Computed values

With r2SCAN, we obtain for ordered Mg0.75Zn0.25O (Cmmm, #65) an a-axis hole effective mass of 2.3 m_0, a mh* along c of 4.2 m_0 and a hole eff. mass (b direction) of 4.7 m_0.